1. F/InP(110) with 1.4 F atoms nm⁻² adsorbed on the originally clean surface, reaction 1/2 F2(g) → F(surface), periodic surface cell, 1.47 nm² in area: HSE06//r²SCAN+rVV10 (remark: r2SCAN+rVV10 missed its lab check on metals) integral reaction energy at this coverage, averaged from zero coverage -3.01 eV
2. initially bare anatase TiO2(101), after replacing 2.6 O per nm² by S, reaction O(surface) + H2S(g) → S(surface) + H2O(g), periodic surface cell, 1.16 nm² in area: r²SCAN+rVV10 (remark: not checked against measurements) integral reaction energy at this coverage, averaged from zero coverage 0.20 eV, average ΔE of reaction over the coverage range from 1.7 per nm² to the present coverage 0.18 eV
3. H/NiAl(110) with 26.0 H atoms nm⁻² adsorbed on the originally clean surface, reaction 1/2 H2(g) → H(surface), periodic surface cell, 0.92 nm² in area: RPBE//r²SCAN+rVV10 (remark: r2SCAN+rVV10 missed its lab check; a rebuilt layer, which a real surface needn't reach) integral reaction energy at this coverage, averaged from zero coverage 0.17 eV, average ΔE of reaction over the coverage range from 17.3 per nm² to the present coverage 0.51 eV
4. copper (110) surface, bare before adsorption, with 16.7 × 10¹⁴ O atoms/cm² adsorbed, reaction O(g) → O(surface), periodic surface cell, 0.72 nm² in area: RPBE//r²SCAN+rVV10 (remark: r2SCAN+rVV10 missed its lab check; a rebuilt layer, which a real surface needn't reach; r2SCAN+rVV10's magnetism here may be an artefact) integral reaction energy at this coverage, averaged from zero coverage -3.89 eV